{"compound": "bare Mo(110)", "system": "ordered monolayer of the phosphonic acid C18H39O3P (R-PO(OH)2 → RPO3H* + ½ H2, R = octadecyl), 3.58 molecules per nm², 1 per cell", "method": "BEEF-vdW on rev-vdW-DF2 geometries", "remark": "not checked against measurements", "ΔE_rxn per molecule (vs uncoated surface + gas, negative if favourable) [eV]": -3.47, "work function Φ of the uncoated substrate [eV]": 4.79}
{"compound": "amorphous oxide of In and Zn in the atomic ratio 1:3", "system": "Zn atom (bonded to 4 O; 3.69 Å from the defect) at an O vacancy holding one H (charge +1; as H on metal; the missing O was bonded to 1 In and 3 Zn; nearest metals In at 1.9 Å, Zn at 2.0 Å, Zn at 2.0 Å, Zn at 2.3 Å and Zn at 3.4 Å)", "method": "LAK on r2SCAN geometries", "remark": "such values missed their lab check; a learned potential made the glass; includes a lasting rearrangement of the glass", "⁶⁷Zn quadrupolar coupling constant C_Q [MHz]": 30.8}
{"compound": "Zr3O", "space_group": "R-3c", "system": "r2SCAN-relaxed structure", "method": "LAK + Boltzmann transport with a constant relaxation time", "remark": "the same calculation in r2SCAN missed its lab check on Hall coefficients for a constant mean free path; a component's sign depends on the scattering that is assumed; so anisotropic that a polycrystal's value can lie far from the mean", "ordinary Hall coefficient R_0 at 295 K in a weak field parallel to a (negative for electron-like carriers) [×10⁻¹⁰ m³/C]": -9.59, "low-field ordinary Hall coeff. (295 K, B ∥ c, n-type negative) [×10⁻¹⁰ m³/C]": -12.0, "directionally averaged low-field Hall coefficient R_0 at T = 295 K [×10⁻¹⁰ m³/C]": -10.4}
{"compound": "free-standing Hf0.5Zr0.5O2 slab (parent phase: tetragonal P42/nmc, orientation: (110), cation layers: 3)", "system": "hkl relative to a 3.6 Å × 3.6 Å × 5.2 Å cell, alternating Hf and Zr cation planes, unpassivated", "method": "r2SCAN+rVV10", "remark": "not checked against measurements; the film left that phase as it relaxed, and what it became depends on the search", "surface excess stress per side of the slab, parallel to the 5.06 Å cell axis (negative if compressive) [N/m]": 0.72, "surface excess stress per side of the slab, at right angles to the 5.06 Å cell axis (negative if compressive) [N/m]": 1.60, "magnitude of the excess shear stress per face along the 5.06 Å cell edge [N/m]": 0.03}
{"compound": "amorphous TiO2 with 4.1 OH per nm²", "system": "reaction O-H* + MoO2Br2 → O-MoO2Br* + HBr, 1.46 nm² cell, gas at 10 Pa", "method": "transition-state theory on optB88-vdW//r2SCAN+rVV10", "remark": "not checked against measurements; one patch of a glass that a learned potential made", "E_A (Arrhenius) for volatile product desorption at 250 °C [eV]": 0.41, "decadic logarithm of the rate constant for release of the gaseous product from the surface in s⁻¹ at 250 °C": 11.2}
{"compound": "β-Si3N4(0001) with 6.0 surface NH2 and 6.0 surface NH species per square nanometre", "system": "reaction N-SiH2I* + NH3 → N-SiH2(NH2)* + HI (co-reactant's ligand exchange; following N-H* + SiH2I2 → N-SiH2I* + HI; the grafted Si is bonded to one NH of the surface), 1.50 nm² surface cell", "method": "transition-state theory on ωB97M-V//r2SCAN+rVV10 with a CCSD(T) cluster correction", "remark": "r2SCAN+rVV10 missed its lab check on barriers; the products lie above the transition state", "log10 r (r in s⁻¹ per free site), from the gas phase at 1 Torr and 100 °C": -1.3, "log10 r (r in s⁻¹ per free site), from the gas phase at 1 Torr and 200 °C": -0.6, "log10 r (r in s⁻¹ per free site), from the gas phase at 1 Torr and 300 °C": -0.1, "log10 r (r in s⁻¹ per free site), from the gas phase at 1 Torr and 400 °C": 0.2, "base-10 logarithm of the rate constant (s⁻¹) at 100 °C, with the adsorbed state as the initial state": 5.1, "base-10 logarithm of the rate constant (s⁻¹) at 200 °C, with the adsorbed state as the initial state": 6.4}
{"compound": "interface-adjacent O vacancy for o-Hf0.5Zr0.5O2(100) on a-SiO2", "system": "5.0 Å into the amorphous SiO2 from interface 1, total charge 0, reaction: Si-Si + a free H atom → Si• + H-Si, or a bridge of H", "method": "LC-ωPBE", "remark": "one path at one site in one model; may include a change elsewhere in the stack; not checked against measurements", "forward barrier height [eV]": 0.05, "barrier height for the reverse reaction [eV]": 1.41, "reaction energy [eV]": -1.35}
{"compound": "Si(100)-(2×1), with one H on each dimer atom", "system": "Al atom (in C6H19AlN3; bonded to 3 N, and to Si of the surface) of reacted Al(NMe2)3 (turned into C6H19AlN3 (with H from the slab, on Si)), coverage 0.85 per nm²", "method": "PBEsol ΔSCF on r2SCAN+rVV10 geometries", "remark": "its lab check passed, but had no case like this; its calibration, in a metal, may not carry over; other products may be lower", "Al 2p3/2 XPS binding energy referred to the vacuum level of the surface before adsorption and calibrated to a single measured peak [eV]": 77.41}
{"compound": "bare NiSi (010) substrate (Pnma axes, b < a, c)", "system": "surface Si atom (bonded to 4 Ni and Si, and to C of the adsorbate; 0.1 Å above the adsorbate-free surface's top heavy atom; one of 2 alike) beside intact adsorbed hexafluorobutadiene, at a coverage of 0.89/nm²", "method": "r2SCAN ΔSCF on r2SCAN+rVV10 geometries", "remark": "its lab check passed, but had no case like this; the thin slab distorts; the surface is metastable, as it has a lower form; at best metastable, as a reacted form is lower", "Si 2p3/2 core-electron binding energy (CEBE) from E_F on a scale anchored to one measured line [eV]": 99.28, "Si 2p3/2 relative binding energy (substrate line set to zero) [eV]": -0.28, "initial-state Si 2p3/2 chemical shift referenced to the substrate signal [eV]": -0.38, "ΔBE_final(Si 2p3/2) vs. substrate peak [eV]": 0.10}
{"compound": "the aqueous equilibrium [Sr(H2O)9]²⁺ + C2H4O7P2⁴⁻ ⇌ [Sr(C2H4O7P2)(H2O)5]²⁻ + 4 H2O", "system": "ligand, in any protonation state: 1-hydroxyethane-1,1-diphosphonate", "method": "r2SCAN-D4/SMD//B3LYP-D4 with no outer waters", "remark": "the same calculation in ωB97M-V/SMD missed its lab check; the method's mean absolute error on like measurements is 8.8 log units", "log10 of the association constant at 25 °C": 18.7}
{"compound": "gallium nitride", "system": "arsenic-for-nitrogen substitution (As(N)), charge state +1, 1 unpaired electron, free-carrier scattering neglected, directionally averaged", "method": "r2SCAN + T-matrix and Boltzmann transport", "remark": "this method missed its lab check on dopants that give free carriers; the defect's scattering is probably a little low; leaves out scattering by the defect's spin or reorientation; rough, as its electronic state depends on the k-points; sensitive to a small gap between the defect's levels", "defect concentration at which κ_latt(300 K) is 10% below its defect-free value [cm^-3]": 3.6e+18, "defect concentration at which κ_latt(300 K) is 50% below its defect-free value [cm^-3]": 4.9e+19}
{"compound": "gas-phase dissociative electron attachment e⁻ + RhCp(CO)(PF3) → Rh(CO)(PF3) + Cp⁻", "method": "B2GP-PLYP-D3(BJ)//ωB97X-D3(BJ)", "remark": "not checked against measurements", "thermochemical threshold at 0 K [eV]": 2.34}